Computed values

1. Mo2O13V3 (C2/m, No. 12): r2SCAN+U formation energy -2.02 eV atom⁻¹
2. Zn2CoSe3·8H2O (P21): r2SCAN+rVV10 formation energy -0.96 eV atom⁻¹